Calculated properties

[r2SCAN meta-GGA] ordered Sr1.25Ca0.75Si [Pm]: C46 = -1.1 GPa
[r2SCAN+rVV10 and r2SCAN] ordered GeSe0.5S0.5 [Pmc2_1]: C44 = 18.5 GPa, C55 = 20.3 GPa, C66 = 40.4 GPa
[r2SCAN meta-GGA] Bi3(Se2O5)(SeO3)3F [P2_1]: C46 = -1.5 GPa
[r2SCAN+rVV10 and r2SCAN] AgMgGaTe3 [Cm]: C44 = 17.4 GPa, C55 = 16.3 GPa, C66 = 9.2 GPa, C15 = -2.6 GPa, C25 = -4.9 GPa, C35 = 5.5 GPa
[r2SCAN meta-GGA] MgTa2O6 [P321]: C11 = 335 GPa, C12 = 123 GPa, C13 = 154 GPa, C33 = 345 GPa, C44 = 140 GPa, C14 = 2.9 GPa
[r2SCAN+rVV10 and r2SCAN] BaAsSe2 [C2]: C46 = 0.6 GPa
[r2SCAN meta-GGA] BaCuP [P-6m2]: C11 = 129 GPa, C12 = 36.7 GPa, C13 = 30.0 GPa, C33 = 121 GPa, C44 = 34.6 GPa
[r2SCAN meta-GGA] SrPbSiO4 [P2_12_12_1]: C11 = 126 GPa, C12 = 35.7 GPa, C13 = 53.6 GPa, C22 = 120 GPa, C23 = 40.0 GPa, C33 = 150 GPa